First-principles data

| Formula | Symmetry | Case | Functional | Remark | Result |
|---|---|---|---|---|---|
| RuMnLaP2 | I-4m2, tetragonal | (1 0 0)-oriented surface, film thickness 4.0 Å | PBEsol+SOC | doubtful | work function 3.81 eV |
| discandium carbide (Sc2C) | P-3m1, trigonal | - | MACE-MPA-0 (machine-learned potential) | - | volume 18.2 Å³ per atom |
| Ta2CaSrN2O4 | Pm, monoclinic | - | PBEsol | - | mean electronic relative permittivity 6.643; long-wavelength refractive index (mean over directions) 2.578 |
| Al3PtCo2Zr3 | P-62m, hexagonal | (10-10)-oriented surface, film thickness 6.0 Å | PBEsol | - | calculated band gap 0.00 eV |
| Bi2AgNi | P-3m1, trigonal | - | r²SCAN+rVV10 | - | volume 22.2 Å³ per atom |
| rubidium chloride (RbCl) | R3m, rhombohedral | S on the Cl site (site 2 of 2), dopant: S, 25% | rMGGAC | - | net spin moment of the cell 1.001 μB |
| Y2O2BrI | P4mm, tetragonal | neutral I antisite on the Br site, supercell size: 48 atoms | r²SCAN+D3(BJ) | - | mean outward shift of the defect site's first shell of neighbours 0.004 Å; largest shift of a host atom 0.046 Å |
| ZrCaTeO6 | P312, trigonal | N on the O site, site fraction 1/18 | HISS | - | calculated widest gap near the Fermi level 4.131 eV; calculated gap between filled and empty levels 4.131 eV; net spin moment of the cell 1 μB; largest spin moment on one atom 0.738 μB |
| Pd2BaS4 | P21/m, monoclinic | I on the S site (next to 1 S), site fraction 1/16 | HSE06 | - | calculated widest gap near the Fermi level 0.388 eV; calculated gap between filled and empty levels 0.000 eV |
| MnCo3Se4 | P-43m | Cu substituting for Mn, 1 in 4 | optPBE-vdW | doubtful | net spin moment of the cell 0.083 μB; largest spin moment on one atom 0.021 μB |
| LaAu3As2 | P-1 | Lu substituting for La, 1 in 4 | r2SCAN | doubtful: it includes the strain energy of another functional's geometry | substitution energy 1.34 eV |
| Ni2YbSi2 | I4/mmm, tetragonal | (1 0 0)-oriented surface, film thickness 7.8 Å | MS1 | doubtful | density of states within about 0.2 eV of the Fermi level 0.446 states/eV per atom |